First-principles data

compound & space group & case & functional & remark & result \\
\hline
hydrogenated amorphous silicon, with 10% H (modelled as H12Si108) & - & reaction Si-H + HF → Si-F + H2 of one molecule with one Si-H bond, at one 1.5 Å bond picked as typical, with the attacked Si bonded to H at 1.50, Si at 2.35, Si at 2.36 and Si at 2.36 Å, and the leaving H to 1 Si & transition-state theory on r2SCAN+rVV10 & not checked against measurements; a learned potential made the glass; some cells of the glass have a lower form; no tunnelling or back reaction & common logarithm of the rate per bond in s⁻¹ at sorption equilibrium with 1 bar of gas at 400 °C -3.6; common logarithm of the rate per bond in s⁻¹ at sorption equilibrium with 1 bar of gas at 900 °C 0.7 \\
molybdenum (Mo) & No. 229 & step edge parallel to [010] between (100) terraces, non-reconstructed (901) vicinal slab, 1 ML step height, 14.1 Å terrace width & r2SCAN+rVV10 on rescaled PBEsol geometries & this method missed its lab check; not converged with the slab's thickness or the k-mesh & E_step per period along the step -8 meV; ledge energy per unit length -2.6 meV/Å \\
amorphous indium gallium zinc oxide with an atomic ratio of In:Ga:Zn = 1:3:6 & - & H atom (neighbours Ga at 1.61 Å (which has 4 O), Zn at 1.81 Å (4 O); nearest O at 2.32 and 2.48 Å) at an O vacancy holding one H (charge 0; as H on metal; the missing O was bonded to 1 Ga and 3 Zn; nearest metals Zn at 1.5 Å, Ga at 2.1 Å, Zn at 2.6 Å, Zn at 3.1 Å and Ga at 3.2 Å) & r2SCAN & a learned potential made the glass; this form is never the stable one in HSE06 & s-like net spin within the atom's PAW radius 0.002 electrons \\
CHCHCHCHCHCHCCH on the (111) surface of copper & - & - & rev-vdW-DF2 & this method missed its lab check & formation energy relative to CH4(g) and H2(g) 10.67 eV \\
low quartz (silica) & - & Mg_Si-F_i complex, charge -2, spin 1/2, about C1 symmetry, nucleus: Si with 4 O at 1.59 to 1.62 Å, 3.25 Å from the atom with the most spin & r2SCAN on HSE06 geometries & - & atomic spin population (Voronoi partitioning) -0.001 electrons \\
amorphous indium gallium zinc oxide with an atomic ratio of In:Ga:Zn = 4:1:1 & - & O atom (bonded to 3 In and 1 Zn; 3.73 Å from the defect) at interstitial H (charge +1; as a hydroxyl; nearest metals Ga at 2.5 Å, In at 2.5 Å, In at 2.5 Å, Zn at 2.7 Å and In at 3.3 Å) & HSE06 on r2SCAN geometries & such values missed their lab check; a learned potential made the glass & ¹⁷O C_Q 3.16 MHz \\
clean distorted cubic TaN(100) surface with an adsorbed Cu_2 cluster & - & most stable configuration found, no reaction with the surface & r2SCAN+rVV10 & this method missed its lab check; the slab's magnetism may be an artefact; a cluster changed between flat and heaped in this method; the heaped form may be barely stable, or a saddle; a soft, vacancy-free slab, unlike the real crystal & E_b = [n E_adatom/slab − E_cluster/slab − (n − 1) E_slab]/n 0.49 eV; E_(N−1) + E_1 − E_N (adsorbed clusters and isolated adatom) 0.99 eV; E/atom above the bulk metal 1.25 eV; E_b = (E_slab + n E_atom − E_cluster/slab)/n 2.88 eV \\
hydrogen interstitial (H_i) in a-In-Ga-Zn-O with In:Ga:Zn = 3:2:1 & - & N = 174 atoms, sample 1 & HISS & a learned potential made the glass; not checked against measurements & +1/-1 charge-state transition level measured downward from the CBM (each charge at its preferred site, non-hydride configurations excluded at -1) -0.55 eV; energy of the conduction band minimum relative to the (+1/-1) transition level, between each charge state's most favourable site -0.31 eV \\
wurtzite GaN alloyed with La at 25% of the cation sites & - & no applied stress, one SQS realization with cell contents Ga36La12N48, uniformly poled (one domain) & r2SCAN+rVV10 & - & e33 (clamped-ion) -0.98 C/m2; piezoelectric tensor component e33, internal-displacement contribution 2.00 C/m2; clamped-ion elastic modulus C33 337 GPa \\
substitutional Re on the Hf site in freestanding 1T-HfS2 monolayer & - & - & HSE06 & a hybrid suits the metal reservoir poorly; not checked against measurements & formation energy when neutral (from hcp Re and hcp Hf) 4.63 eV \\
hexagonal wurtzite Al0.67Sc0.33N(0001) slab between the Si-terminated (111) surfaces of two CoSi2 electrodes shorted together & - & 8 cation planes thick, ordered alloy with zigzag chains of the rarer cation, fluorite-type CoSi2 strained to fit the film, abrupt single-domain model & r2SCAN+rVV10 & not checked against measurements & mean out-of-plane polar shift between the cation and anion sublattices in the bulk 0.50 Å \\
monoclinic hafnium oxide & - & B_i, total magnetic moment 0 μB for q = +1 and 1 μB for q = 0 & r2SCAN & one charge is never the lowest (negative U); the host also self-traps holes; such barriers missed their lab check, and real ones can be far lower & classical barrier to hole trapping by the defect in charge state 0, from configuration-coordinate curves 1.53 eV \\
θ-CuAl2 symmetric tilt grain boundary (101)[010] with substitutional Ru on Cu sites & - & 1.08 at/nm² of solute & PBEsol & not checked against measurements; a lower structure of the clean boundary exists & segregation energy at the most favorable site relative to the corresponding bulk CuAl2 site, negative if segregating -0.25 eV \\
TiN(111) + 1 ML O (next-layer N sites) + 1/3 ML H (on O) & - & reaction O-H* + Ru(tmm)(CO)3 → O-Ru(CO)3(tmm·H)* (Ru(tmm)(CO)3 = tricarbonyl(trimethylenemethane)ruthenium) at a full inhibitor layer of trimethoxy(propyl)silane (bound by Si(nPr)(OMe)3 + H* → SiC5H13O2* + CH4O; 1.8 per nm²), surface cell area 1.62 nm², p = 10 Pa & transition-state theory on r2SCAN+rVV10 & not checked against measurements; from a constrained structure, not a true saddle; the product can fall back, so it assumes a further step that takes 1 s; with estimated vibrations & log10 of the net turnover frequency in s⁻¹ at 150 °C, neglecting competing reactions -22.7; log10 of the net turnover frequency in s⁻¹ at 250 °C, neglecting competing reactions -21.0; log10 of the net turnover frequency in s⁻¹ at 350 °C, neglecting competing reactions -19.8 \\
amorphous Ga-Zn mixed oxide with a molar Ga-to-Zn ratio of 1:2 & - & O atom (bonded to 1 Ga and 2 Zn; 3.32 Å from the defect) at an O vacancy holding one H (charge -1; as H on metal; the missing O was bonded to 4 Zn; nearest metals Zn at 1.6 Å, Zn at 1.8 Å, Zn at 1.9 Å, Zn at 2.1 Å and Zn at 2.9 Å) & LAK on r2SCAN geometries & such values missed their lab check; a learned potential made the glass; it may ionize in a larger cell; metals trap two of the electrons, and in HSE06 such forms are almost never as stable as charge +1 & ¹⁷O C_Q 5.14 MHz \\
β-Si3N4(0001) with NH2 and NH coverages of 6.0 and 6.0 nm⁻² & - & band of the umbrella of CH3 bonded to N (4 modes per cell) at the reacting site after the step N-H* + HfCp(NMe2)3 → N-Hf(C5H5)(NMe2)2* + HNMe2, A_cell = 1.5 nm² & PBEsol & not checked against measurements; the product may have lower forms; rough, from few k-points & I_IR per cell (in-plane, x + y) 17 km/mol \\